| formula | symmetry | theory | result |
|---|---|---|---|
| monoclinic RuLi₂Na₃O₆ | C2/m | DFT (r2SCAN) | ruthenium 4d occupation number per atom 5.3; centroid of the occupied Ru 4d PDOS (E_F = 0) -5.56 eV; oxygen 2p occupation number per atom 5.0; centroid of the occupied O 2p PDOS (E_F = 0) -2.53 eV |
| tetragonal Ga₈FeY₂ | P4/mmm | DFT (r2SCAN) | gallium 4p occupation number per atom 2.0; centroid of the occupied Ga 4p PDOS (E_F = 0) -3.46 eV |
| monoclinic Cu₃RhSr₃ | C2/m | DFT (r2SCAN) | rhodium 4d occupation number per atom 8.9; centroid of the occupied Rh 4d PDOS (E_F = 0) -1.83 eV; copper 3d occupation number per atom 9.8; centroid of the occupied Cu 3d PDOS (E_F = 0) -2.84 eV |
| monoclinic Ga₄Ag₂Zr₃ | C2/m | DFT (r2SCAN) | zirconium 4d occupation number per atom 3.1; centroid of the occupied Zr 4d PDOS (E_F = 0) -1.96 eV; silver 4d occupation number per atom 9.6; centroid of the occupied Ag 4d PDOS (E_F = 0) -5.57 eV; gallium 4s occupation number per atom 1.1; centroid of the occupied Ga 4s PDOS (E_F = 0) -7.07 eV |
| Ce3NiPt2In3 | P-62m | DFT (r2SCAN) | cerium 5d occupation number per atom 2.2; centroid of the occupied Ce 5d PDOS (E_F = 0) -2.54 eV; cerium 4f occupation number per atom 1.2; centroid of the occupied Ce 4f PDOS (E_F = 0) -0.27 eV; nickel 3d occupation number per atom 8.9; centroid of the occupied Ni 3d PDOS (E_F = 0) -1.60 eV |
| triclinic C₃₀H₂₄MnN₄O₈ | P-1 | r²SCAN+rVV10 | nitrogen 2p occupation number per atom 3.1; occupied N 2p band center relative to the valence band maximum -6.10 eV; hydrogen 1s occupation number per atom 0.6; occupied H 1s band center relative to the valence band maximum -7.37 eV; manganese 3d occupation number per atom 5.2; occupied Mn 3d band center relative to the valence band maximum -1.94 eV |
| rhombohedral TiPu₃Rb₂O₁₂ | R-3 | r²SCAN+U | rubidium 4p occupation number per atom 6.0; occupied Rb 4p band center relative to the valence band maximum -9.84 eV; plutonium 6d occupation number per atom 1.6; occupied Pu 6d band center relative to the valence band maximum -3.83 eV; plutonium 5f occupation number per atom 4.7; occupied Pu 5f band center relative to the valence band maximum -2.15 eV |
| orthorhombic In₄Au₄Sr₃ | Immm | DFT (r2SCAN) | gold 5d occupation number per atom 9.7; centroid of the occupied Au 5d PDOS (E_F = 0) -4.86 eV; indium 5s occupation number per atom 1.4; centroid of the occupied In 5s PDOS (E_F = 0) -5.50 eV; indium 5p occupation number per atom 2.5; centroid of the occupied In 5p PDOS (E_F = 0) -2.79 eV |
| Na3MoCl6 | P-31c | r²SCAN+U+rVV10 | molybdenum 4d occupation number per atom 4.5; occupied Mo 4d band center relative to the valence band maximum -2.42 eV; chlorine 3p occupation number per atom 5.6; occupied Cl 3p band center relative to the valence band maximum -2.06 eV |
| Nowotny–Juza lithium zinc phosphide | - | DFT (r2SCAN) | zinc 3d occupation number per atom 10; occupied Zn 3d band center relative to the valence band maximum -7.22 eV; phosphorus 3p occupation number per atom 4.8; occupied P 3p band center relative to the valence band maximum -2.85 eV |
| tetragonal Sn₃AuSe₂ | I4/mmm | r²SCAN+rVV10 | gold 5d occupation number per atom 9.6; centroid of the occupied Au 5d PDOS (E_F = 0) -4.95 eV; tin 5s occupation number per atom 1.8; centroid of the occupied Sn 5s PDOS (E_F = 0) -6.64 eV; tin 5p occupation number per atom 2.1; selenium 4p occupation number per atom 4.4 |
| rhombohedral Pt₂PdFe | R3m | DFT (r2SCAN) | iron 3d occupation number per atom 6.5; centroid of the occupied Fe 3d PDOS (E_F = 0) -3.42 eV; palladium 4d occupation number per atom 9.3; centroid of the occupied Pd 4d PDOS (E_F = 0) -2.43 eV; platinum 5d occupation number per atom 9.0; centroid of the occupied Pt 5d PDOS (E_F = 0) -3.61 eV |
| tetragonal Sn₄Pd₃TiLa₂ | P-4m2 | DFT (r2SCAN) | palladium 4d occupation number per atom 9.3; centroid of the occupied Pd 4d PDOS (E_F = 0) -3.31 eV; tin 5s occupation number per atom 1.4; centroid of the occupied Sn 5s PDOS (E_F = 0) -7.60 eV; tin 5p occupation number per atom 2.9; centroid of the occupied Sn 5p PDOS (E_F = 0) -2.66 eV |
| triclinic Bi₂₄B₂O₃₉ | P1 | DFT (r2SCAN) | oxygen 2p occupation number per atom 5.0; occupied O 2p band center relative to the valence band maximum -2.56 eV |
| La3Ag3Ga | C2/m | DFT (r2SCAN) | gallium 4s occupation number per atom 1.3; centroid of the occupied Ga 4s PDOS (E_F = 0) -6.19 eV; gallium 4p occupation number per atom 2.4; centroid of the occupied Ga 4p PDOS (E_F = 0) -1.73 eV |
| hexagonal Rh₂Mg | P6₃/mmc | DFT (r2SCAN) | rhodium 4d occupation number per atom 8.4; centroid of the occupied Rh 4d PDOS (E_F = 0) -2.70 eV |
| orthorhombic UCoO₄ | Imma | r²SCAN+U | oxygen 2p occupation number per atom 4.6; occupied O 2p band center relative to the valence band maximum -3.02 eV |
| Sr2MgIn | Fm-3m | DFT (r2SCAN) | indium 5s occupation number per atom 1.6; centroid of the occupied In 5s PDOS (E_F = 0) -5.05 eV; indium 5p occupation number per atom 3.5; centroid of the occupied In 5p PDOS (E_F = 0) -0.99 eV |
| monoclinic SbP₂O₇ | P2₁/c | DFT (r2SCAN) | oxygen 2p occupation number per atom 4.8; occupied O 2p band center relative to the valence band maximum -5.18 eV |
| tetragonal NbTi₂Ge | P4/mmm | DFT (r2SCAN) | germanium 4p occupation number per atom 3.2; centroid of the occupied Ge 4p PDOS (E_F = 0) -3.22 eV |
| orthorhombic GaAuPdMg | Pmmm | DFT (r2SCAN) | gallium 4p occupation number per atom 2.6; centroid of the occupied Ga 4p PDOS (E_F = 0) -3.85 eV |
| hexagonal In₁₂Ag₇Ba₂ | P-6 | DFT (r2SCAN) | indium 5p occupation number per atom 2.2; centroid of the occupied In 5p PDOS (E_F = 0) -3.03 eV |
| Ba4GaON3 | Pbca | DFT (r2SCAN) | oxygen 2p occupation number per atom 5.3; occupied O 2p band center relative to the valence band maximum -2.17 eV; nitrogen 2p occupation number per atom 4.5; occupied N 2p band center relative to the valence band maximum -1.31 eV |
| CaTiPt2 | P4/mmm | DFT (r2SCAN) | titanium 3d occupation number per atom 2.8; centroid of the occupied Ti 3d PDOS (E_F = 0) -2.91 eV; platinum 5d occupation number per atom 9.1; centroid of the occupied Pt 5d PDOS (E_F = 0) -3.62 eV |